DFT results

Compound & Space group & Method & N(E) within ~0.2 eV of EF [states/eV per atom] \\
\hline
AlAuHf & P63/mmc, no. 194 & v2-sregTM & 0.711 \\